Computed values

Calculations on a neutral O vacancy (6-fold site) in BaTi4O6 (space group P4/mmm) (33-atom cell, from the pure elements) with GGA-PBEsol yield an E<sub>f</sub> of 5.52 eV. Calculations on Sc substituting for Bi in rhombohedral Bi2Se3 (space group R-3m) (25% Sc) with r2SCAN+rVV10 yield an a of 4.066 Å, an average distance from the impurity site to the 6 nearest atoms of 2.766 Å and a relative variation of the volume per atom of -3.979 %. With BLYP, we obtain for Cd substituting for Pd (site 4 of 4) in Nb2Pd9In (space group P4/mmm) (1 in 18) a density of states within about 0.4 eV of the Fermi energy of 0.859 states/eV per atom. With DFT-LDA, we obtain for a H-for-O substitution (H<sub>O</sub>) (4-fold site) in high-pressure clinoenstatite (magnesium metasilicate) (1 in 24) a calculated largest E<sub>g</sub> near the Fermi energy of 3.575 eV and a calculated HOMO-LUMO energy gap ΔE<sub>HL</sub> of 0.689 eV. When undoped MgSiO3 (enstatite, Pbca) is measured, the band gap is 8.8 eV (300 K, normal-incidence specular reflectance). With HSE06 hybrid DFT, we obtain for C2A (Ca<sub>2</sub>Al<sub>2</sub>O<sub>5</sub>) (space group Ima2, no. 46) a calculated largest E<sub>g</sub> near the Fermi energy of 5.310 eV and a calculated HOMO-LUMO energy gap ΔE<sub>HL</sub> of 5.310 eV. With HSE06 hybrid DFT, we obtain for Te substituting for Br in RbBrF2 (space group P63/mmc) (1 in 8) a calculated largest E<sub>g</sub> near the Fermi energy of 1.687 eV, a net spin magnetisation per cell of 1 Bohr magnetons and a maximum atom-resolved spin moment of 0.605 Bohr magnetons. With GGA-PBEsol, we obtain for RhZn<sub>2</sub>Ga intermetallic (space group P6<sub>3</sub>/mmc, no. 194) (remark: without LO-TO splitting) an ω<sub>max</sub>(Γ) of 265 cm⁻¹. With vdW-DF3-opt1, we obtain for Cu<sub>8</sub>Al<sub>3</sub> intermetallic (space group C2/m, no. 12) a density of states within about 0.4 eV of the Fermi energy of 0.274 states/eV per atom. Calculations on the neutral O vacancy (Vac<sub>O</sub>) (site 3 of 3) in ScVP<sub>2</sub>O<sub>8</sub> (space group C2/m, no. 12) (36-atom cell) with BLYP yield a net spin magnetisation per cell of 6 Bohr magnetons and a maximum atom-resolved spin moment of 1.890 Bohr magnetons. With GGA-PBEsol, we obtain for a Zn-for-Ir substitution (Zn<sub>Ir</sub>) (8-fold site) in Ir<sub>2</sub>PtNiAl<sub>4</sub> intermetallic (space group P4mm, no. 99) (1 in 8) a density of states within about 0.4 eV of the Fermi energy of 0.306 states/eV per atom. With SCAN+rVV10, we obtain for the neutral Si vacancy (V<sub>Si</sub>) (site 4 of 5) in MoSi<sub>5</sub>C<sub>6</sub> (space group P3m1, no. 156) (48-atom cell, from the pure elements) (remark: doubtful: it includes the strain energy of another functional's geometry) an E<sub>f</sub> of 6.78 eV. With HSE06 hybrid DFT, we obtain for a (100) film of Rb2NbO3F (about 10 Å thick, with K for the outermost Rb) a calculated band gap of 2.08 eV. With DFT-LDA, we obtain for a (10-10) slab of TiCoGe (titanium cobalt germanide) (space group P6<sub>3</sub>mc, no. 186) (6.9 Å film) (remark: doubtful: it includes the strain energy of another functional's geometry) a specific surface energy of 2.86 J m⁻². With PET-OMat-S (machine-learned potential), we obtain for As2 Ba1 Cr1 Cu1 (space group I-4m2) a C44 of 28.93 GPa, a VRH Poisson's ratio of 0.269, a polycrystalline P-wave velocity of 3.909 km s⁻¹, a transverse sound velocity v<sub>t</sub> of the polycrystalline aggregate of 2.196 km s⁻¹ and a Debye temperature from elastic wave velocities of 259.3 K. Calculations on the (11-20) surface of SrHOBr (space group P63mc) (4.1 Å film) with HSE06 hybrid DFT yield a specific surface energy of 0.36 J m⁻². With BEEF-vdW, we obtain for Ga substituting for B in Mg2Ir5B2Ge (space group P4/mbm) (1 in 8) a density of states within about 0.4 eV of the Fermi energy of 0.199 states/eV per atom.